Calculations on an O atom (bonded to 1 In, 2 Ga and 1 Zn; 3.95 Å from the defect) at interstitial H (charge +1; as a hydroxyl; nearest metals Zn at 2.4 Å, Ga at 2.7 Å, Zn at 2.8 Å, Ga at 2.8 Å and Zn at 2.9 Å) in low-density amorphous InGaZnO4 (5.53 g/cm³) with r2SCAN meta-GGA (remark: not checked against measurements; a learned potential made the glass; without the cell's charged background, about 0.2 eV higher per unit of positive charge; with the core hole its sign may differ) yield an initial-state O 1s binding-energy shift (relative to its element's mean in the defect-free film) of 0.70 eV and an initial-state O 1s binding-energy shift (relative to the same atom without the defect) of 0.04 eV. Calculations on the cleavage of Al(C2H5)Cl* into Al(C2H5)* and Cl* on the Al/Cu-terminated (101) surface of θ-phase CuAl2 with RPBE//rev-vdW-DF2 (remark: this method puts whole depositions too far uphill) yield a reaction energy (each species adsorbed separately) of -0.07 eV. Calculations on silver incorporated on the gallium sublattice in hexagonal GaN (charge 0, spin 1, about Cs symmetry, nucleus: Ag with 4 N at 2.13 to 2.18 Å, part of the defect, 2.18 Å from the atom with the most spin) with HSE06 hybrid DFT (remark: transition-metal guests' couplings missed their lab check; the orbital term is left out, and may be large) yield an axial ¹⁰⁷Ag hyperfine coupling b (A∥ = a + 2b) of -6.23 MHz. Calculations on an interstitial hydrogen atom in tungstenite (WS2) (P6_3/mmc) (net spin 0 μB at charge +1 and 1 μB at charge 0, in a metastable form at charge +1) with DD-r²SCAN (remark: such values missed their lab check) yield a vertical photoionization energy (electron release from charge 0) of 1.24 eV and a vertical emission energy if radiative (hole capture at charge 0) of 0.27 eV. Calculations on the reaction InCl3(g) → InCl2* + Cl* (dissociative adsorption; InCl2 goes to the Ge rest atom and Cl to the Ge adatom) at an adatom and the nearest rest atom (bare Ge and bare Ge) on unpassivated Ge(111)-2×2 surface with germanium adatoms (1.66 nm² cell) with r²SCAN+rVV10 (remark: the saddle may be that of another motion) yield a zero-point correction to the activation barrier (from the adsorbed state) of 0.01 eV and a zero-point correction to the transition-state energy (relative to the separated reactants) of 0.02 eV. With HSE06 hybrid DFT, we obtain for cadmium incorporated on the aluminum sublattice in 2H-AlN (charge +1, spin 1, about C1 symmetry, nucleus: Al with 4 N at 1.88 to 1.89 Å, 3.81 Å from the atom with the most spin) (remark: rough, as it's sensitive to the k-mesh; the isotropic part lacks core polarization) an isotropic ²⁷Al hyperfine coupling a of -9.65 MHz and an axial ²⁷Al hyperfine coupling b (A∥ = a + 2b) of 0.77 MHz. With HISS, we obtain for the vacancy-hydrogen pair (V_{C}–H_{i}) in 4H-SiC (P6_3mc) (on the quasi-cubic site of C, net spin 0 μB at charge +1 and 1 μB at charge 0) (remark: this method missed its lab check) a transition level above valence band (+1/0) of 2.29 eV and a transition level below conduction band (+1/0) of 1.39 eV. With r²SCAN+rVV10//PBE0-D3(BJ), we obtain for the gas-phase reaction CH2CCHCHCHCCH → CHCCHCCHCCH + H2 (remark: the same calculation in ωB97M-V missed its lab check on main-group barriers) an activation enthalpy at 298 K (one step) of 342.9 kJ/mol. With DD-r²SCAN, we obtain for the aluminum-aluminum pair (Al_{Zn}–Al_{Zn}) in zinc-blende ZnS (F-43m) (in its lowest form at each charge) (remark: not checked against measurements) a relaxation volume (charge 0) of 0.8 Å³, a slope of the formation energy with tensile biaxial strain in the (001) plane (charge 0, minimum over orientations) of -16 meV/%, a slope of the formation energy with tensile biaxial strain in the (001) plane (charge 0, maximum over orientations) of 23 meV/%, a slope of the formation energy with tensile strain under uniaxial stress along [110] (charge 0, minimum over orientations) of -8 meV/% and a slope of the formation energy with tensile strain under uniaxial stress along [110] (charge 0, maximum over orientations) of 25 meV/%. With HSE06 on r²SCAN geometries, we obtain for a Ga atom (bonded to 4 O; 3.88 Å from the defect) at interstitial H (charge -1; as a hydroxyl; nearest metals Zn at 2.5 Å, Ga at 2.7 Å, In at 2.7 Å, Zn at 2.7 Å and In at 2.9 Å) in amorphous In-Ga-Zn oxide (In:Ga:Zn = 3:1:1) (remark: such values missed their lab check; a learned potential made the glass; it may ionize in a larger cell; metals trap two of the electrons, and in HSE06 such forms are almost never as stable as charge +1) a quadrupole coupling C_Q of ⁷¹Ga of -13.2 MHz. Calculations on a Si dangling bond (backed by three Si, a centre of the Pb family) near the interface of SiO2/Si0.75Ge0.25(110) interface with the Si0.75Ge0.25 strained to Si (0.7 Å into the Si0.75Ge0.25 from interface 2, total charge 0, reaction: Si-H + HF → Si-F + H2) with r2SCAN meta-GGA (remark: one path at one site in one model; an end point may not be fully relaxed; the products have a lower arrangement; only H's modes are counted; not checked against measurements) yield a zero-point correction to the forward barrier (with hydrogen) of -0.116 eV, a zero-point correction to the forward barrier (with deuterium) of -0.082 eV, a zero-point correction to the reverse barrier (with hydrogen) of -0.060 eV, a zero-point correction to the reverse barrier (with deuterium) of -0.042 eV, a zero-point correction to the reaction energy (with hydrogen) of -0.057 eV and a zero-point correction to the reaction energy (with deuterium) of -0.040 eV. With r²SCAN+rVV10 with HSE06 band edges + a hydrogenic model with r²SCAN's band mass, we obtain for bromine incorporated on the sulfur sublattice in CdI2-type HfS2 (in the growth that favours it most, with chemical potentials relative to the elements of -1.53 eV for Br and -1.85 eV for S) (remark: not checked against measurements) a formation energy with Fermi level at valence band top (charge 0) of 0.42 eV. With HSE06-D3(BJ)//r²SCAN+rVV10, we obtain for the etch step *Ga + *OH + HBr(g) → *Ga-Br + H2O(g) (HBr turning OH into H2O; once the site has reacted with 1 HBr) on bare β-Ga2O3(010) (1.37 nm² cell) (remark: not checked against measurements; a barrierless path may exist; the barrier may be largely the molecule's release from another site; the surface is metastable, as it has a lower form) an activation barrier (from the adsorbed state) of 0.58 eV, a transition-state energy (relative to the separated reactants) of -0.13 eV and a reverse barrier (from the adsorbed products) of 1.36 eV. Calculations on Co on Hf's site in HfSiO4 (I41/amd) (net spin 3 μB at charge -2 and 2 μB at charge -3) with HSE06 hybrid DFT (remark: from an extrapolated curve; such barriers missed their lab check, and real ones can be far lower) yield a Marcus capture barrier (electron capture at charge -2) of 0.23 eV. Calculations on Cr on Si's site in TiSi2 (Cmcm) (the lowest of the inequivalent sites, rich limits set by the pure elements or spontaneous vacancies, ignoring other compounds) with r2SCAN meta-GGA (remark: not checked against measurements) yield a solution energy (Ti-rich, Cr from bulk Cr) of 0.21 eV and a solution energy (Si-rich, Cr from bulk Cr) of 0.92 eV. With HSE06 (partly with r²SCAN force constants) + T-matrix and Boltzmann transport, we obtain for strontium incorporated on the silicon sublattice in beta-Si3N4 (charge -2, Sr relaxed off the site, like an interstitial beside a vacancy, no free-carrier scattering, 1e20 defects/cm³) (remark: the same calculation in r2SCAN missed its lab check on dopants that give free carriers; the defect's scattering is probably a little low; this method makes the pure crystal's conductivity far too high) a mean phonon-defect scattering rate (2 THz) of 3.7 ns⁻¹, a mean phonon-defect scattering rate (3 THz) of 86 ns⁻¹, a mean phonon-defect scattering rate (4 THz) of 140 ns⁻¹, a mean phonon-defect scattering rate (6 THz) of 170 ns⁻¹, a mean phonon-defect scattering rate (8 THz) of 240 ns⁻¹ and a mean phonon-defect scattering rate (12 THz) of 200 ns⁻¹. Calculations on one Re atom on free-standing monolayer 1H-MoTe2 with two Te vacancies, one in each face and as close as they can be with rev-vdW-DF2 on r²SCAN+rVV10 geometries (remark: not checked against measurements; the path didn't fully converge; may not be converged; leaving the opening costs more) yield a barrier to pass through the sheet from where it lands of 0.40 eV. With r2SCAN meta-GGA, we obtain for an interstitial chlorine atom in Ti5Si3 (P6_3/mcm) (under 1 bar of Cl2, if no compound forms) (remark: not checked against measurements; beyond the dilute limit, so only a formal value) a log10 of the solubility in Cl atoms per host atom (100 °C) of 17.5, a log10 of the solubility in Cl atoms per host atom (400 °C) of 7.2 and a log10 of the solubility in Cl atoms per host atom (800 °C) of 2.4. Calculations on the polar Pca2₁ phase of HfO2 with 6.25 cat.% Ba and compensating vacancies on 3.12% of O sites ((111) film at +2% biaxial strain, one quasi-random Hf30Ba2O62 cell, uniform polarization reversal with oxygen crossing the cation planes, through Pbcm) with DFT-LDA (remark: not checked against measurements) yield a switching barrier of 149.1 meV per formula unit, an energy of the reversed state relative to the start, with the dopants left in place of 8.1 meV per formula unit and a spontaneous polarization (half the charge switched along c) of 71.0 μC/cm². Calculations on random substitution of aluminum by ruthenium in ScAl3 (Pm-3m) (12.0 per 100 lattice sites, or 16% of the Al sites, atoms at rest, averaged over directions) with PBEsol + Kubo-Greenwood yield a residual resistivity of 130 μΩ cm and a residual resistivity per defect concentration of 11 μΩ cm per % of sites. With optB88-vdW//rev-vdW-DF2, we obtain for the elementary step CH2CHCHO* + O* → CH2CHCO* + OH* on Ni(111) (remark: not checked against measurements) a reaction energy (each species adsorbed separately) of 0.27 eV. Calculations on the aluminum-vacancy pair (Al_{Sc}–V_{O}) in cubic Sc2O3 (charge +2, C1 symmetry, atom: the defect's Al, with 5 O as neighbours) with r2SCAN meta-GGA (remark: the structure may be metastable in r2SCAN) yield an on-site force constant (stiffest axis, with all other atoms held) of 21.4 eV/Å², an on-site force constant (middle axis, with all other atoms held) of 17.4 eV/Å² and an on-site force constant (softest axis, with all other atoms held) of 14.7 eV/Å². With DD-r²SCAN, we obtain for Os on Sn's site in rutile SnO2 (P42/mnm) (net spin 0 μB at charge +2 and 1 μB at charge +1, in a metastable form at charge +1) (remark: a lower electronic state was found; such barriers missed their lab check, and real ones can be far lower) a classical capture barrier from the configuration-coordinate curves (electron capture at charge +2) of 0.73 eV, a Marcus capture barrier (electron capture at charge +2) of 0.76 eV, a classical capture barrier from the configuration-coordinate curves (hole capture at charge +1) of 0.10 eV and a Marcus capture barrier (hole capture at charge +1) of 0.08 eV. Calculations on a (001)-oriented CaTiO3/CaHfO3 perovskite superlattice (1 and 1 cation planes in turn, stress-free, space group P21, pseudocubic axes a ≤ b) with GGA-PBEsol (remark: not checked against measurements) yield a lattice constant a of 3.896 Å, a lattice constant b of 3.907 Å, a lattice constant c of 3.887 Å, a volume per formula unit of 59.14 Å³, a mean bond angle at the anions that join octahedra of 149.1 degrees and a largest deviation of a cell angle from 90° of 1.7 degrees.